Calculated properties

r²SCAN+U+rVV10 run on Mn2HgRb3Cl9 [P-3m1, trigonal] finished: mean Bader basin volume V_Bader of Rb = 28.6 Å3, mean Bader basin volume V_Bader of Hg = 18.7 Å3, mean Bader basin volume V_Bader of Mn = 10.9 Å3, mean Bader basin volume V_Bader of Cl = 30.3 Å3
r2SCAN meta-GGA run on ordered Hf0.5Ti0.5Mo7 [Cmmm, orthorhombic] finished: mean Bader basin volume V_Bader of Hf = 13.4 Å3, mean Bader basin volume V_Bader of Ti = 10.1 Å3, mean Bader basin volume V_Bader of Mo = 16.5 Å3